DFT results

- rhombohedral K1 O3 Ru1(10-11) surface in R-3m, slab thickness = 17.9 Å: AM05 (remark: doubtful: it includes the strain energy of another functional's geometry) surface energy per unit area 0.48 J m⁻²
- trigonal Ac2 S2 Te1(11-20) surface in P-3m1, slab thickness = 7.3 Å: r2SCAN+D4 surface energy per unit area 0.81 J m⁻²